Computed values

formula	space group	case	method	remark	result
an adlayer of atomic O on Al/Co-terminated CoAl(110)	-	0.91 nm² cell	r2SCAN+rVV10//rev-vdW-DF2	not checked against measurements; the surface itself rearranges; at best metastable in rev-vdW-DF2; the energy of spin polarization is rev-vdW-DF2's; the program warned about an electronic state; may be far too high, as forms that rebuild the surface were set aside; the slab's lower magnetic state isn't used	average formation energy per adsorbate at a coverage of 15.4 nm⁻², relative to gas-phase O2 -3.37 eV
amorphous SiO2 surface bearing 4.1 OH groups per nm²	-	reaction O-H* + HfCpCl3 → O-Hf(C5H5)Cl2* + HCl (HfCpCl3 = trichloro(cyclopentadienyl)hafnium) at a full inhibitor layer of bis(dimethylamino)dimethylsilane (bound by SiMe2(NMe2)2 + H* → SiC4H12N* + C2H7N; 2.1 per nm²), less one molecule per cell,, 1.45 nm² slab cell, gas phase at 10 Pa	transition-state theory on rev-vdW-DF2//r2SCAN+rVV10	not checked against measurements; one patch of a glass that a learned potential made; the reference layer relaxed to a lower form; the slab has a lower form; with estimated vibrations	common logarithm of the net per-site reaction rate in s⁻¹ at 150 °C, competition from other reactions ignored -2.3; common logarithm of the net per-site reaction rate in s⁻¹ at 250 °C, competition from other reactions ignored -2.1; common logarithm of the net per-site reaction rate in s⁻¹ at 350 °C, competition from other reactions ignored -2.0
neutral Si atom interacting with a neutral Ca atom in vacuum	-	lowest state found, referenced to the free atoms	scalar-relativistic LDA	not checked against measurements	V(r = 1 Å) 77.69 eV; V(r = 1.1 Å) 49.54 eV; V(r = 1.2 Å) 31.60 eV; V(r = 1.3 Å) 20.28 eV; V(r = 1.4 Å) 13.11 eV; V(r = 1.5 Å) 8.501 eV
gas-phase reaction Ir(Me-amd)(chd) → Ir(Me-amd) + chd	-	Me-amd: N,N'-dimethylacetamidinato, chd: 1,3-cyclohexadiene	ωB97M-V//PBE0-D3(BJ)	not checked against measurements	bond strength as the dissociation enthalpy at T = 298 K 399.3 kJ/mol; ΔG (298 K, 1 bar) 339 kJ/mol; ΔG (500 K, 1 bar) 296 kJ/mol; ΔG (700 K, 1 bar) 252 kJ/mol
interstitial molecular O2 in low-density amorphous InGaZnO4 (ρ = 5.24 g/cm³)	-	at the edge of a void, where it stays an S = 1 O2 molecule at net charge 0, neither O attached to a metal atom	DD-PBE0	a learned potential made the glass; not checked against measurements, and a related check on crystals missed; one site in one model; includes a lasting rearrangement of the glass	transition level ε(0/2-) measured down from the CBM 0.72 eV; transition level ε(0/1-) measured down from the CBM 0.88 eV; transition level ε(1-/2-) measured down from the CBM 0.55 eV
GaAs	-	missing Ga atom, most stable configuration of each charge state	r²SCAN	-	P_min (q = -2, EF at VBM), lowest principal value of the elastic dipole tensor Pij (P > 0 for expansion) -10.5 eV; median eigenvalue of Pij for q = -2 and EF = Ev (positive = lattice expansion) -4.2 eV; largest principal value of the elastic dipole tensor in charge state -2 with the Fermi level at the VBM (positive for lattice expansion) -4.2 eV
GaN	-	Ge replacing Ga, +1 charge state, 1 × 10²⁰ defects per cm³, excluding phonon scattering by free carriers	r2SCAN + T-matrix and Boltzmann transport	this method missed its lab check on dopants that give free carriers; the defect's scattering is probably a little low	⟨τph-def⁻¹⟩ at 1 THz 0.0035 ns⁻¹; ⟨τph-def⁻¹⟩ at 1.5 THz 0.018 ns⁻¹; ⟨τph-def⁻¹⟩ at 2 THz 0.060 ns⁻¹; ⟨τph-def⁻¹⟩ at 3 THz 0.36 ns⁻¹; ⟨τph-def⁻¹⟩ at 4 THz 1.7 ns⁻¹; ⟨τph-def⁻¹⟩ at 6 THz 9.0 ns⁻¹
ScRuGe	P-62m, #189	geometry optimized at the r²SCAN level	r2SCAN + spin-orbit coupling + Boltzmann transport with a constant mean free path	the same calculation in r2SCAN missed its lab check; the mean Hall coefficient's sign depends on the scattering that is assumed; so anisotropic that a polycrystal's value can lie far from the mean; numerically unsure, as it hardly conducts in one direction	ordinary low-field Hall coefficient RH for B ∥ a at 295 K (negative for electrons) -8.06 ×10⁻¹⁰ m³/C; ordinary weak-field Hall coefficient at 295 K with the field along the c axis (negative for electron-like carriers) 1.38 ×10⁻¹⁰ m³/C; directionally averaged low-field Hall coefficient R0 at T = 295 K -4.91 ×10⁻¹⁰ m³/C
unsupported 6-cation-layer HfO2 (100) slab cleaved from the monoclinic P21/c phase	-	clean surface	r2SCAN+rVV10	not checked against measurements	effective CN in cation plane 1, numbered from the surface inward and averaged over both faces 5.3; effective CN in cation plane 2, numbered from the surface inward and averaged over both faces 6.7; effective CN in cation plane 3, numbered from the surface inward and averaged over both faces 6.8
hydroxylated α-Al2O3(0001), with 15.3 bridging OH per nm²	-	Ga atom (bonded to Cl, and to O of the surface) of intact adsorbed GaCl, coverage 0.73 per nm²	r2SCAN+rVV10	partly dissociated, with a bond stretched by over 18%	Ga–Cl bond length 2.63 Å; Ga–O bond length to the surface 2.17 Å; Δz above the uppermost heavy atom of the adsorbate-free surface 1.9 Å
reaction Al(CH3CH(CH2)CH3)2(iPr-amd)* → Al(CH3CH(CH2)CH3)(iPr-amd)* + CH3CH(CH2)CH3* on Al-terminated θ-CuAl2(001)	-	iPr-amd: N,N'-diisopropylacetamidinate	harmonic transition-state theory on optB88-vdW//rev-vdW-DF2	the same calculation in rev-vdW-DF2 missed its lab check on barriers	log10 k_fwd (s⁻¹) at 200 °C 1.0; log10 k_fwd (s⁻¹) at 300 °C 2.8; log10 k_fwd (s⁻¹) at 400 °C 4.0; base-10 logarithm of the per-site reverse rate constant in s⁻¹ at 300 °C and unit coverages -0.7; reactive sticking coefficient at 300 °C (log10) -4.8
amorphous phase of In-Ga-Zn-O with 3:1:2 cation stoichiometry	-	O atom (bonded to 4 In; 2.82 Å from the defect) at interstitial H (charge +1; as a hydroxyl; nearest metals Ga at 2.4 Å, In at 2.6 Å, In at 2.6 Å, Zn at 2.7 Å and In at 2.8 Å)	r²SCAN	not checked against measurements; a learned potential made the glass; without the cell's charged background, about 0.2 eV higher per unit of positive charge; with the core hole its sign may differ	initial-state O 1s core-level binding energy shift relative to the O average in the defect-free film 0.55 eV; O 1s BE shift (initial state only, same atom, defective minus pristine) 0.07 eV
amorphous phase of In-Ga-Zn-O with 1:2:1 cation stoichiometry	-	Zn atom (bonded to 4 O at 1.87 to 2.15 Å), pristine structure from quench run 4	LAK on r2SCAN geometries	such values missed their lab check; a learned potential made the glass	⁶⁷Zn quadrupolar coupling constant C_Q -37.8 MHz
an O vacancy near the interface of amorphous HfO2 on monolayer WS2	-	4.2 Å into the amorphous HfO2 from interface 1, at a site bonded to 3 Hf	HSE06+D3(BJ)	one site in one model; a lower structure may be missing; this method missed its lab check	effective correlation energy U_eff at charge state +1 -0.02 eV
a single W adatom on W(110) with In in a quarter of its top layer	-	-	PBEsol	the same calculation in r2SCAN+rVV10 missed its lab check on metal adatoms; the adatom is metastable, as it's lower once it enters or rearranges the surface; the added element's arrangement is assumed	adsorption energy relative to the free atom (negative = bound) -7.247 eV
amorphous phase of In-Ga-Zn-O with 2:1:3 cation stoichiometry	-	H atom (neighbours In at 1.93 Å (which has 5 O), In at 2.00 Å (5 O); nearest O at 2.54 and 2.59 Å) at an O vacancy holding one H (charge 0; as H on metal; the missing O was bonded to 3 In and 1 Zn; nearest metals In at 2.0 Å, In at 2.1 Å, Zn at 2.4 Å, Zn at 3.2 Å and Zn at 3.2 Å)	LAK on r2SCAN geometries	not checked against measurements; a learned potential made the glass; it may ionize in a larger cell; this form is never the stable one in HSE06	¹H isotropic hyperfine parameter a 13.5 MHz; principal hyperfine parameter Aii of ¹H (smallest in magnitude) 12.7 MHz; intermediate-magnitude principal value of the ¹H hyperfine tensor 12.8 MHz; ¹H HFCC (largest-magnitude principal component) 14.9 MHz
GaP	F-43m, #216	oxygen replacing phosphorus at the intrinsic stacking fault on the (111) plane, charge state +1	r2SCAN (VASP)	-	Q_Bader(O), site nearest the fault plane -1.2 e; minimum O–Ga separation for the site nearest the fault plane 2.018 Å; O off-site displacement (site nearest the fault plane) 0.43 Å; oxygen Bader net charge away from the fault (bulk-like site) -1.2 e; d_min(O–Ga) far from the fault 2.027 Å; off-site shift Δr(O) at a site remote from the fault 0.38 Å
α-PbO2-type TiO2 with 2 Bi substituted for Ti and 1 O vacancy per 16 formula units	-	energetically preferred among sampled configurations, mechanically free	PBEsol	the same calculation in r2SCAN+rVV10 missed its lab check; the rutile cell can't hold a distortion that may lower it; the α-PbO2-type cell is partly reconstructed; these methods wrongly put other TiO2 phases below rutile; the α-PbO2-type cell's phonons weren't tested	ΔE vs. rutile -72.7 meV per formula unit
PH2 adsorbed on the Al/Ni termination of NiAl(110)	-	-	rev-vdW-DF2	this method missed its lab check	formation energy (reference species: PH3(g), H2(g)) -0.95 eV
non-crystalline HfOF2	-	reaction HfCl* + F* + HCl(g) → HfCl2* + HF(g) at a top Hf atom (originally bonded to 6 F), lateral cell area of 1.39 nm²	RPBE//r2SCAN+rVV10	not checked against measurements; one site of one small amorphous model	ligand uptake energy (negative = exothermic) 0.69 eV
unsupported 6-cation-layer Hf0.5Zr0.5O2 (001) slab cleaved from the monoclinic P21/c phase	-	layered Hf/Zr ordering, 2 adsorbed NH3 per face, 27 Å² surface cell	one-shot HSE06 on r2SCAN+rVV10 orbitals and geometries	not checked against measurements; sensitive to the arrangement of H; the k-mesh can miss a band edge	electron affinity from the bulk band edge for the surface with the higher vacuum level -0.08 eV; electron affinity (EA) based on the bulk conduction band edge, on the side where the vacuum level is lower -0.26 eV
Au_4/(2×2)-O/Ru(0001) (θ_O = 0.25 ML, O at hcp sites)	-	unreacted adsorbed state	RPBE	the same calculation in r2SCAN+rVV10 missed its lab check; a larger cell may hold a lower, longer shape	energy of the heaped or upright form less the flat-lying form 0.07 eV
wurtzite AlN co-doped with Ca (25% of cation sites) and Hf (25% of cation sites)	-	σ = 0, single SQS configuration, Al24Ca12Hf12N48	HSE06	-	static k value perpendicular to the c-axis at fixed strain 10.23; static dielectric constant parallel to c at constant strain, ε∥^S 14.26
amorphous phase of In-Ga-Zn-O with 4:2:3 cation stoichiometry	-	O atom (bonded to 2 In and 2 Ga at 1.89 to 2.42 Å), pristine structure from quench run 4	r²SCAN	such values missed their lab check; a learned potential made the glass	¹⁷O quadrupole coupling C_Q (eQV_zz/h) -2.11 MHz; EFG tensor asymmetry 0.66
HfCl4 adsorbed on the clean NiSi(010) surface, indexed in the Pnma setting with b shortest	-	adsorbed without dissociation, 0.89/nm²	r2SCAN+rVV10	not checked against measurements; the thin slab distorts; the surface is metastable, as it has a lower form	E_ads (negative for stable adsorption) -2.07 eV
ThCr2Si2-type ScCo2Si2	-	-	r2SCAN + spin-orbit coupling	not checked against measurements	total Fermi surface area, summed over both spins 21.1 Å⁻²; mean Fermi velocity vF 5.03 ×10⁵ m/s; N(EF) 0.409 states/(eV atom)
amorphous In-Ga oxide (In:Ga = 3:1)	-	O atom (bonded to 4 In; 2.88 Å from the defect) at an O vacancy (charge 0; the missing O was bonded to 3 In; nearest metals In at 1.8 Å, In at 2.2 Å, In at 2.3 Å, In at 2.8 Å and Ga at 3.8 Å)	LAK on r2SCAN geometries	such values missed their lab check; a learned potential made the glass	¹⁷O quadrupole coupling C_Q (eQV_zz/h) 3.42 MHz
lone Al adatom at a square-microfaceted A step on Cu(111)	-	-	r2SCAN+rVV10	this method missed its lab check on barriers	upper-terrace diffusion barrier (hopping) 0.043 eV; edge-diffusion activation barrier at the lower step edge (hop mechanism) 0.342 eV; hopping barrier for interlayer transport down the step, measured from the upper-edge site 0.471 eV; ES barrier for descent by hopping, E_saddle(step) − E_saddle(terrace) 0.418 eV; activation energy for step descent via the exchange mechanism, starting at the upper edge 0.150 eV; Ehrlich-Schwoebel (ES) barrier, exchange mechanism, as descent saddle minus terrace saddle 0.097 eV
amorphous In-Ga oxide (In:Ga = 2:1)	-	O atom (bonded to 2 In and 1 Ga; 3.58 Å from the defect) at interstitial H (charge -1; as a hydroxyl; nearest metals Ga at 2.4 Å, In at 2.4 Å, Ga at 2.4 Å, In at 2.7 Å and Ga at 2.7 Å)	HSE06 on r2SCAN geometries	such values missed their lab check; a learned potential made the glass; the structure isn't a minimum in HSE06; metals trap two of the electrons, and in HSE06 such forms are almost never as stable as charge +1	¹⁷O quadrupole coupling C_Q (eQV_zz/h) 4.47 MHz
the reaction CH3CH(CH3)NHCCH* → CH3CH(CH3)NCCH* + H* on Co/Si-terminated CoSi(100)	-	-	r2SCAN+rVV10//rev-vdW-DF2	the same calculation in rev-vdW-DF2 missed its lab check; the slab's lower magnetic state isn't used	energy barrier for the surface reaction from the adsorbed initial state 1.00 eV; transition-state energy relative to the gas-phase reactant -2.15 eV
gas-phase reaction Sb(CF3)Cl2 → SbCl2 + CF3	-	-	a collision-limit estimate on CCSD(T)//PBE0-D3(BJ)	not checked against measurements	log10 of an upper bound on the high-pressure rate constant in s⁻¹ at 200 °C -5.3; log10 of an upper bound on the high-pressure rate constant in s⁻¹ at 300 °C -1.1; log10 of an upper bound on the high-pressure rate constant in s⁻¹ at 400 °C 1.9
amorphous Si3N4 with 4.3 NH2 and 4.3 NH per nm², carrying the product of N-H* + Mo(NMe2)4 → N-Mo(NMe2)3* + HNMe2	-	H2 adsorbed, 1.16 nm² slab cell, gas phase at 10 Pa	transition-state theory on optB88-vdW//r2SCAN+rVV10	not checked against measurements; one patch of a glass that a learned potential made; the reference surface relaxed to a lower form; the slab has a lower form	log10 of the equilibrium fractional coverage by the intact molecule at 250 °C, ignoring reactions -11.3